{"compound": "cubic AlFe2V", "space_group": "Fm-3m", "method": "r2SCAN meta-GGA", "computed smallest valence-to-conduction band gap at the same k-point [eV]": 0.480}
{"compound": "tetragonal InTlClBr", "space_group": "P4mm", "method": "GW (G₀W₀@PBE)", "remark": "doubtful: the step to a band edge, which was taken from another method's bands, may not hold here", "computed smallest valence-to-conduction band gap at the same k-point [eV]": 2.840}